Simulation summary

- C54 titanium digermanide(010) surface, slab thickness = 8.5 Å: LDA γ_surf 1.64 J m⁻²
- Zr5RuFe4 (P4/mmm), (110) surface, 8.9 Å film: HSE06 calculated band gap 0.00 eV
- Tl3In2I5 (C2/m, No. 12), I_{i}^0 center, supercell size: 30 atoms: optB88-vdW calculated largest gap near E_F 1.715 eV, calculated highest occupied to lowest unoccupied eigenvalue gap 0.000 eV
- Ga3Al4N3As4 (Imm2): HSE06 ΔE_f -0.40 eV atom⁻¹
- CuAg3Cd2Ge2S2Te6 (P1, No. 1): HSE06 energy relative to the composition-weighted average of Cu2CdGeSTe3 and Ag2CdGeSTe3 in their Cm forms 4.179 meV per atom
- Cd4SSe3 (C2/m, No. 12), V_{S}^0 center, 32-atom supercell, referenced to the pure elements: r²SCAN+D3(BJ)-ATM (remark: doubtful: it includes the strain energy of another functional's geometry) energy of formation 2.65 eV
- Pt3Ni5GeSi3 (Pm, No. 6), V_{Pt}^0 center (10-fold site), 24-atom supercell, referenced to the pure elements: optB88-vdW (remark: doubtful: it includes the strain energy of another functional's geometry) energy of formation 0.61 eV
- Ta2Nb(100) surface (I4/mmm, No. 139), slab thickness = 6.6 Å: HISS+SOC density of states within about 0.2 eV of the Fermi energy 0.803 states/eV per atom
- WMo2S5Te (Cm), sheet, 1 layer: MGGAC (remark: doubtful) electron affinity (EA) 3.97 eV
- Zr3O2 (R-3c): PBEsol density of states within about 0.2 eV of the Fermi energy 0.241 states/eV per atom, arithmetic mean of the Voigt and Reuss shear moduli 109.8 GPa, Young's modulus (Voigt–Reuss–Hill average) 277.0 GPa, C11 344.5 GPa, C12 92.94 GPa, C13 145.0 GPa
- Ni2Cu3Al3 (P-62m, No. 189), In_{Al} center, sublattice concentration 1/9: AM05 (remark: doubtful: it includes the strain energy of another functional's geometry) substitution energy E_sub 1.16 eV
- Pd5Ag (P4/mmm, No. 123): EAM (force field) average volume per atom 15.1 A^3/atom
- monoclinic scandium oxide, Cu_{Sc} center (site 2 of 3), sublattice concentration 1/12: MN15 calculated highest occupied to lowest unoccupied eigenvalue gap 4.300 eV
- Co2Ag(10-10) surface (P-3m1, No. 164), slab thickness = 4.5 Å: PBEsol E_vac − E_F 4.82 eV
- Pd3V2S8, P_{S} center (3-fold site) in a sheet, 12.5% P doping: PBEsol (remark: doubtful) E_vac − E_F 6.42 eV
- NbCuAl2 (P4/mmm, No. 123), V_{Al}^0 center, 32-atom supercell, referenced to the pure elements: PET-OMAD-S (machine-learned potential) energy of formation 2.49 eV
- GaBN2(11-20) surface (P3m1, No. 156), slab thickness = 7.2 Å: PBEsol calculated lowest direct bandgap 2.107 eV
- Rb3AuI2(100) surface (I4/mmm, No. 139), slab thickness = 7.6 Å: r²SCAN+D4 electron affinity (EA) 1.80 eV
- HfTi4Se8Te2 (P-3m1, No. 164), Al_{Ti} center (site 1 of 2), sublattice concentration 1/12: BEEF-vdW density of states within about 0.4 eV of the Fermi energy 0.399 states/eV per atom
- SrCoZnP(101) surface (P4/nmm, No. 129), slab thickness = 3.5 Å: PBEsol nearest-neighbor distance averaged over all atoms 2.371 Å, slab thickness d between the centres of the outermost atoms 2.966 Å, minimum interatomic distance 2.085 Å
- Mg3ZrPt2 (Pmc2_1, No. 26): r²SCAN+SOC (remark: doubtful: it includes the strain energy of another functional's geometry) ΔE_f -0.76 eV atom⁻¹
- Ba2SrMg (P4mm, No. 99), V_{Ba}^0 center (13-fold site), 32-atom supercell, referenced to the pure elements: r²SCAN+D3(BJ) (remark: doubtful: it includes the strain energy of another functional's geometry) energy of formation 1.54 eV
- Ge2SSe (P3m1, No. 156), Bi_{Se} center, sublattice concentration 1/9: r²SCAN+rVV10 (remark: doubtful: it includes the strain energy of another functional's geometry) substitution energy E_sub 1.31 eV
- MnCo2Al (Fm-3m), Zn substituting for Mn, 1 in 8: r²SCAN substitution energy E_sub 0.84 eV